Computed values

Task: estimate the r²SCAN result for an O vacancy with added F near the interface of orthorhombic Hf0.5Zr0.5O2(100) on amorphous SiO2 (1.8 Å into the orthorhombic Hf0.5Zr0.5O2 from interface 1) (remark: one site in one model; the defect moves or rebonds away from this site; not checked against measurements).
Answer: binding energy (positive if bound) relative to a free F atom (Fermi level at the VBM of orthorhombic Hf0.5Zr0.5O2) 2.07 eV and binding energy (positive if bound) relative to a free F atom (Fermi level at mid-gap of orthorhombic Hf0.5Zr0.5O2) 4.29 eV